the aqueous cleavage of the Si-Si bond of SiH2(SiH3)-SiH3 (a cluster model of silicon) by water (helped by ethylenediamine), 3 further explicit waters, etchant at 1 mol/L, associative path by ωB97M-V/SMD//B3LYP-D4 (remark: this method missed its lab check) → Gibbs energy barrier at 25 °C (largest rise from the reactants or any minimum reached first) 71.6 kJ/mol, log10 of the Eyring rate per bond in s⁻¹ (25 °C, 1 mol/L of etchant) 0.2, log10 of the second-order Eyring rate constant per bond in L mol⁻¹ s⁻¹ (25 °C, dilute limit) 0.2
HF-assisted [B(OH)3-F]⁻ + H2O reaction (B–F bond cleavage, aqueous), with 3 extra water molecules treated explicitly, 1 mol L⁻¹ etchant, via a dissociative pathway by PBE0-D3(BJ)/SMD//B3LYP-D4 (remark: this method missed its lab check) → Gibbs energy barrier at 25 °C (largest rise from the reactants or any minimum reached first) 37.5 kJ/mol, log10 of the Eyring rate per bond in s⁻¹ (25 °C, 1 mol/L of etchant) 6.2